First-principles data

HfNH [F-43m]
functional: r2SCAN
calculated smallest direct gap: 2.687 eV

CaZnSbH [R3m, No. 160]
functional: HSE06
calculated smallest direct gap: 1.800 eV

Ba2CaS3 [Immm, No. 71]
functional: sX-LDA
calculated smallest direct gap: 2.780 eV

strontium orthogermanate (Sr2GeO4) [Fddd, No. 70]
functional: HISS
calculated smallest direct gap: 6.257 eV

InGa5Te4S2 [Cm, No. 8], nanosheet, 3-layer slab
functional: HISS
calculated smallest direct gap: 2.021 eV
reciprocal of the direction-averaged inverse hole effective mass: 2.803 m₀

cesium hexafluoroiodate(V) (CsIF6) [R-3, No. 148]
functional: HSE06
calculated smallest direct gap: 5.415 eV

ScO2 [C2/m], (010) surface, 6.7 Å film
functional: r2SCAN+D3(BJ)
calculated smallest direct gap: 3.408 eV

dithallium tritelluride (Tl2Te3) [C2/c, No. 15]
functional: HSE06
calculated smallest direct gap: 1.185 eV
lab value: band gap 0.7 eV